Computed values

PBEsol ΔSCF on r²SCAN+rVV10 geometries predicts that an N atom (in C2H6N; bonded to 2 C, and to Si of the surface) of reacted Sn(NMe2)4 (split into C4H12N2Sn (with no bond to the surface), C2H6N (on Si) and C3H9N (with CH3 from the slab, with no bond to the surface)) on (101)-oriented α-cristobalite SiO2 with surface concentrations of 2.4 × 10¹⁴ OSi(CH3)3/cm² and 2.4 × 10¹⁴ OH/cm² (0.61 nm⁻² coverage) (remark: its lab check passed, but had no case like this; one of several forms of this termination; other products may be lower) has a core-level N 1s binding energy (from the vacuum level of the adsorbate-free surface, calibrated to one measured line) of 402.90 eV.
rev-vdW-DF2 gives the reaction W(CO)6(g) + Si2H6(g) → WSi2(s) + 6 CO(g) + 3 H2(g) (remark: this method missed its lab check, putting depositions too far uphill) an electronic reaction energy of 3.50 eV, a reaction free energy with each gas at 1 bar (200 °C) of -1.22 eV, a reaction free energy with each gas at 1 bar (300 °C) of -2.11 eV and a reaction free energy with each gas at 1 bar (400 °C) of -2.99 eV.
harmonic transition-state theory on r²SCAN+rVV10//rev-vdW-DF2 gives the reaction Mo(CH2CHCH2)Cp(CO)2* → Mo(CH2CHCH2)(CO)2* + (Cp)* on Mo(110) precovered with 1.7 CH2CHCH2 per nm² (1.75 nm² surface supercell) (remark: the same calculation in rev-vdW-DF2 missed its lab check on clean surfaces' barriers; a lower path may have been missed; only an estimate, as no saddle converged; may be too fast, as any rise to the separated fragments isn't counted; DFT didn't follow the whole path) a log10 of the reaction probability per collision from the gas (300 °C, if the layer doesn't block it) of 0.0.
ωB97M(2) with measured sublimation enthalpies and rev-vdW-DF2's formation energy of the solid predicts that TiSi2(s) formation via TiCl4(g) + 8 SiH3Cl(g) → TiSi2(s) + 6 SiCl2(g) + 12 H2(g) (remark: the same calculation in ωB97M-V missed its lab check) has a reaction enthalpy at 298 K of 7.80 eV.
DFT (r2SCAN) gives a Ga atom (neighbours O at 1.86, 1.91, 1.92 and 2.13 Å; H at 1.83 Å; nearest metal Ga at 3.00 Å; 1.83 Å from the defect) with the most spin in its sphere at an O vacancy holding two H (charge +1; as H2; the missing O was bonded to 1 In and 2 Ga; nearest metals Ga at 2.1 Å, In at 2.5 Å, Ga at 2.6 Å, Ga at 2.9 Å and Ga at 3.4 Å) in amorphous In-Ga-Zn oxide (In:Ga:Zn = 1:4:1) (remark: not checked against measurements; a learned potential made the glass; this method's Ga and In couplings were 30 to 70% too small in two measured radicals; the isotropic part lacks core polarization; this form is never the stable one in HSE06) an isotropic ⁶⁹Ga hyperfine coupling of 1443 MHz, a principal ⁶⁹Ga hyperfine value (smallest in size) of 1381 MHz, a principal ⁶⁹Ga hyperfine value (middle in size) of 1383 MHz and a principal ⁶⁹Ga hyperfine value (largest in size) of 1566 MHz.
B2GP-PLYP-D3(BJ)//ωB97X-D3(BJ) predicts that the gas-phase dissociative electron attachment e⁻ + GaMe2(Me-amd) → GaMe(Me-amd)⁻ + CH3 (Me-amd: N,N'-dimethylacetamidinato) (remark: not checked against measurements) has a thermochemical threshold energy at 0 K of 2.52 eV.
DFT-PBEsol gives nitrogen at the Σ5 (310)[001] symmetric tilt grain boundary in fcc copper (one solute per 0.81 nm² of boundary area) (remark: the same calculation in r2SCAN missed its lab check) a segregation energy from an interstitial site in bulk Cu (negative if bound) (most stable site) of -0.88 eV.
rev-vdW-DF2//r²SCAN+rVV10 predicts that atomic N adsorbed on hydroxylated hexagonal La2O3(0001), with 10.0 OH per nm² (adsorbate density 0.83 nm^-2) (remark: not checked against measurements; one of several forms of this termination; the surface is metastable, as it has a lower form; a bond of the surface opens) has an adsorption energy (negative if bound) of -2.29 eV and an adsorption energy (against half a free N2 molecule) of 2.87 eV.
r²SCAN ΔSCF gives the (C_Ge + Si_Ge) complex in diamond-cubic Ge (at the measured lattice, charge 0, atom: Si with 1 C at 1.98 Å and 3 Ge at 2.46 Å, part of the defect) (remark: such values missed their lab check; one k-point can split like atoms by about 0.3 eV; the frozen core may make Si's shifts 10 to 20% too large) a core-level Si 2p binding-energy shift (relative to Si on Ge's site at charge 0) of 0.51 eV, an initial-state part of the Si 2p shift (relative to Si on Ge's site at charge 0) of 0.47 eV and a final-state (screening) part of the Si 2p shift (relative to Si on Ge's site at charge 0) of 0.04 eV.
PBEsol + Landauer transport predicts that the fault into which the 1/2[1 -1 1] APB on (1 2 1) relaxes in CsCl-type IrAl (final fault vector about [0.34 -0.32 0.29]) (remark: the same calculation in r2SCAN missed its lab check on pure metals' clean boundaries; it slid to another displacement vector as it relaxed) has a specific resistance of 4.97 fΩ m², a mean electron reflection probability of 62.0 % and a Landauer conductance per area of 0.1247 ×10¹⁵ S/m².
transition-state theory on r²SCAN+rVV10 gives the reaction O-H* + Hf(NMe2)4 → O-Hf(NMe2)3* + HNMe2 (Hf(NMe2)4 = tetrakis(dimethylamido)hafnium) at a full inhibitor layer of trimethoxy(propyl)silane (bound by Si(nPr)(OMe)3 + H* → SiC5H13O2* + CH4O; 2.0 per nm²), less one molecule per cell, on a-WO3 with 4.1 OH/nm² (W native oxide model) (in-plane cell area 1.46 nm², pressure of the gas 10 Pa) (remark: not checked against measurements; from a constrained structure, not a true saddle; one patch of a glass that a learned potential made; with estimated vibrations) a log10 of the net rate per site in s⁻¹, ignoring competing reactions (150 °C) of 2.2, a log10 of the net rate per site in s⁻¹, ignoring competing reactions (250 °C) of 0.7 and a log10 of the net rate per site in s⁻¹, ignoring competing reactions (350 °C) of -0.2.
RPBE//r²SCAN+rVV10 predicts that the reaction O-H* + Hf(NMe2)4 → O-Hf(NMe2)3* + HNMe2 (first ligand exchange) on TiN(111), with a full layer of O in the places of the next N, and H on one O in three (0.93 nm² cell) (remark: not checked against measurements) has a reaction energy (from the separated reactants to the separated products, at the best site found) of -0.30 eV.